Calculated properties

According to r2SCAN+rVV10, a freestanding (110)-oriented rutile TiO2 (P42/mnm) film 6 cation layers thick (p(2×1), clean surfaces, 2 substitutional Sm at Ti sites with 1 O vacancy per 38 Å² cell, dopants in the middle of the film) (remark: not checked against measurements) has a solution energy (taking up bixbyite Sm2O3 and giving off rutile TiO2) of 0.769 eV per Sm and an absolute change on doping in the vacuum-level difference between the two faces of 0.45 eV.
At the one-shot HSE06 on r2SCAN+rVV10 orbitals and geometries level, an unsupported (001) nanosheet comprising 6 cationic layers of m-Hf0.5Zr0.5O2 (P21/c) (planes alternating Hf and Zr, 2×1 in-plane supercell, unpassivated, 2 Sm substituting Hf plus 1 O vacancy per 53 Å² surface cell, dopants mid-film) (remark: not checked against measurements; includes a rearrangement of a face) shows a solution energy of Sm taking up bixbyite Sm2O3 and giving off monoclinic HfO2 of 0.557 eV per Sm.
According to PBEsol on r2SCAN+rVV10 geometries, a free-standing (100) film of 6 cation layers cut from polar orthorhombic (Pca21) ZrO2 (polar axis c, 1×2 cell, bare, doped with 2 Sm for Zr and 1 O vacancy per 51 Å² cell, dopants in the middle layers) (remark: not checked against measurements; the doped film is only metastable; includes a rearrangement of a face) has a solution energy of Sm taking up bixbyite Sm2O3 and giving off monoclinic ZrO2 of 0.625 eV per Sm and an absolute change on doping in the vacuum-level difference between the two faces of 0.33 eV.